r2SCAN gives Ge substituting for Al at the (101)[010] symmetric tilt grain boundary in θ-CuAl2 (substituting for Al 1.6 Å from the boundary plane, one solute atom per 0.92 nm²) (remark: not checked against measurements; a lower structure of the clean boundary exists) a segregation energy from substitutional solution in the CuAl2 bulk (negative when the solute is bound) of 0.22 eV.